First-principles data

Calculations on α-oxygen (started as C2/m) with DD-RSH-CAM yield a maximum site-projected spin moment of 0.720 μ_B.
With PBEsol+D3(BJ), we obtain for tetragonal CaAuZn2Ga (No. 107) a N(E) within ~0.2 eV of E_F of 0.433 states/eV per atom.
With MS0, we obtain for tetragonal YNi4Si6 (No. 121) (on the lattice of YRu4Si6) a N(E) within ~0.4 eV of E_F of 0.442 states/eV per atom.
Calculations on monoclinic MgBH5 (No. 15) with SevenNet-l3i5 (machine-learned potential) yield an enthalpy of formation of -0.12 eV/atom.
With DFT-PBEsol, we obtain for antiperovskite Yb3AlC (Pm-3m) (remark: doubtful: two programs disagree under PBEsol) a N(E) within ~0.2 eV of E_F of 1.580 states/eV per atom.
With DFT-r2SCAN, we obtain for cubic ReNiSn (No. 216) an enthalpy of formation of 0.46 eV/atom.
Calculations on cubic Rh7Ag (No. 225) with DFT-HSE06 yield a bulk modulus of 256 GPa.
Calculations on cubic TaGe (No. 225) with AM05 yield a bulk modulus of 165 GPa.
Calculations on Na2UF8 (I4/mmm) (+1.2% biaxial strain in the (001) plane) with r²SCAN+D3(BJ)+SOC yield a strain energy of 0.563 meV atom⁻¹ and a mean in-plane stress (negative in compression) of 0.514 GPa.
Calculations on orthorhombic elemental chlorine (Cl) (No. 64) with DSH (remark: doubtful: the step to a band edge, which was taken from another method's bands, may not hold here) yield a calculated electronic band gap of 6.55 eV.
Calculations on Cs2H2SSe (P-1) with PET-OMat-S (machine-learned potential) yield a V/N of 34.1 Å^3/atom.
With DFT-r2SCAN, we obtain for orthorhombic Sr2Cu3O5 (No. 71) (-2.25% biaxial strain in the (001) plane) a unit-cell edge length a of 3.351 Å, a unit cell dimension b of 3.829 Å, a cell length c of 18.89 Å, a volumetric mass density of 6.110 g/cm³, an avg. NN distance r_NN of 2.050 Å and a shortest O–neighbor distance in the first coordination shell of 1.915 Å.